Computed values

## Y3Si5 deposited on Si(111), with Al segregation
DFT-r2SCAN results
interface energy E_int: 0.29 J/m2